{"formula": "CuAlC4N4", "sg": "P-43m", "xc": "LDA", "mean electron mass [m_e]": 2.74}
{"formula": "CV2", "sg": "P-3m1", "case": "uniaxially strained by -1.2% along [0001]", "xc": "HSE06", "theoretical band gap [eV]": 0.0, "lab value": "unstrained VC0.5 (alloy, orthorhombic, Pbcn): band gap 0 eV (a metal, no gap)"}